GaFeMn₂ (space group F4̄3m)
functional: DFT (r2SCAN)
calculated band gap: 0.00 eV

Ni₇CoB₄ (space group Amm2)
functional: DFT (PBEsol)
longest distance from Ni to its first shell of neighbours: 2.690 Å